| Compound | Space group | Case | Theory | Remark | Result |
|---|---|---|---|---|---|
| hydrogenated amorphous silicon carbonitride (a-SiCN:H, 39 at.% H, Si₃₆N₂₂C₂₈H₅₄ cell) | - | reaction Si-CH3 + H2S → Si-SH + CH4 of one molecule with one Si-CH3 bond, at one 1.85 Å bond picked as typical, with the attacked Si bonded to 1 H, 2 N and 1 C, and the leaving C to 3 H and 1 Si at angles of 110°, 111° and 111° to the bond, at the transition state | r2SCAN+rVV10 | the glass is a bond-switching model | ν_imag (rest of the glass frozen) 339 cm^-1; Si–C distance for the scissile bond (attacked to departing atom) 2.23 Å; distance of the molecule's sulfur atom from the attacked silicon atom 2.95 Å; r(S_mol···H_transferred) 2.02 Å; distance between the leaving C and the transferred H 1.21 Å |
| amorphous In-Ga-Zn oxide (In:Ga:Zn = 3:1:1) | - | O atom (neighbours In at 2.06 Å (which has 5 O), In at 2.09 Å (5 O), In at 2.15 Å (5 O)), defect-free, quenched sample 1 | r2SCAN ΔSCF | not checked against measurements; a learned potential made the glass | O 1s XPS binding energy shift vs. the mean over O atoms in the defect-free film -0.06 eV |
| Zr2Si | I4/mcm | off-center O on Si's site | PBEsol + defect scattering theory | not checked against measurements | Tr(Δρ0)/(3c) (c → 0) 29.2 μΩ cm per at.% |
| B2 MgPd | - | geometry optimized at the r²SCAN level | r2SCAN | the lattice has imaginary phonons at 295 K in one or more functionals | vF (Fermi-surface average) 9.99 ×10⁵ m/s |
| LuPt2Si | Pnma | r2SCAN structure, axes c < b < a | LAK + Boltzmann transport with a constant mean free path | not checked against measurements | relative resistivity change in a transverse magnetic field (orbital effect, averaged over three axes, B times mean free path of 100 T nm) 1.8 %; relative resistivity change in a transverse magnetic field (orbital effect, averaged over three axes, B times mean free path of 1000 T nm) 43 %; longitudinal orbital MR (three-axis average, field × mean free path = 100 T nm) 1.3 %; longitudinal orbital MR (three-axis average, field × mean free path = 1000 T nm) 34 % |
| gas-phase reaction e + Zn(NiPr₂) → Zn⁺ + NiPr₂ + 2e | - | - | PBE0-D3(BJ)//ωB97X-D3(BJ) | not checked against measurements | Eth (thermochemical, 0 K) 9.77 eV |
| gas-phase dissociative ionization e⁻ + Cu(nacnac)(PH3) → Cu(nacnac) + PH3⁺ + 2 e⁻ | - | nacnac: N,N'-dimethyl-2,4-pentanediiminato | ωB97M-V//ωB97X-D3(BJ) | not checked against measurements | Eth (thermochemical, 0 K) 10.88 eV |
| adsorbate-free W (110) facet | - | surface W atom (bonded to 10 W, and to N of the adsorbate; level with the adsorbate-free surface's top heavy atom) beside intact adsorbed trisilylamine, adsorption density 0.88 nm⁻² | PBEsol ΔSCF on r2SCAN+rVV10 geometries | its lab check passed, but had no case like this; partly dissociated, with a bond stretched by over 18%; at best metastable, as a reacted form is lower | W 4f7/2 binding energy (referenced to the Fermi level, calibrated to one measured line) 31.30 eV; W 4f7/2 CLS relative to the substrate component -0.09 eV |
| Si(111):H (1 H per top Si) | - | etch step (*Si)SiI3 + HCl(g) → *SiH + SiI3Cl(g) (HCl breaking the last Si-Si back bond), 1.15 nm² slab model | r2SCAN+rVV10 | its k-points omit Γ, so the gap may be too wide | E_HOMO − E_vac of the slab before reaction -5.29 eV; vacuum-referenced lowest unoccupied eigenvalue of the slab prior to the step -3.86 eV; highest occupied energy level of the slab relative to vacuum after the reaction step and removal of any gaseous product -5.05 eV |
| amorphous form of In₂O₃ | - | O atom (bonded to 4 In; 3.11 Å from the defect) at an O vacancy holding one H (charge +1; as H on metal; the missing O was bonded to 4 In; nearest metals In at 2.0 Å, In at 2.5 Å, In at 2.6 Å, In at 3.0 Å and In at 3.7 Å) | r2SCAN | not checked against measurements; a learned potential made the glass; without the cell's charged background, about 0.2 eV higher per unit of positive charge; with the core hole its sign may differ | initial-state O 1s core-level binding energy shift relative to the O average in the defect-free film 0.15 eV; O 1s binding energy shift in the initial-state approximation, relative to the same atom without the defect -0.04 eV |
| wurtzite aluminum nitride | P6₃mc | mercury incorporated on the aluminum sublattice (Hg_Al), M_tot = 2 μ_B at q = +1, M_tot = 1 μ_B at q = 0 | HSE06 | - | ΔQ (+1/0) 2.05 amu^½ Å; max. atomic displacement, +1/0 0.13 Å |
| amorphous SiO₂ with 4.1 OH groups/nm² | - | C atom (in C3H9OSi; bonded to 3 H and Si; one of 2 alike) of the adsorbed product of the step O-H* + SiMe3(OMe) → O-SiMe2(OMe)* + CH4, adsorption density 0.69 nm⁻² | r2SCAN+rVV10 | one small patch, and a learned potential made the glass; the surface is metastable, as it has a lower form; the product may have lower forms | d(C–H) 1.09 Å; d(C–Si) 1.84 Å; vertical distance above the highest heavy atom of the adsorbate-free surface 1.7 Å |